Crystal	Case	Method	Remark	Reaction enthalpy ΔH at T = 298 K [eV]
reaction MoO2(acac)2(g) + CH3CH2OH(g) → Mo(s) + 5 CH2CHOH(g) + 2 CO(g)	acac: acetylacetonate	CCSD(T) with measured sublimation enthalpies	-	6.21
reaction Ru(CH3)Cp(CO)2(g) + 3 N2H4(g) → Ru(s) + 6 HCN(g) + 2 CO(g) + 7 H2(g)	-	ωB97M(2) with measured sublimation enthalpies	the same calculation in ωB97M-V missed its lab check	5.62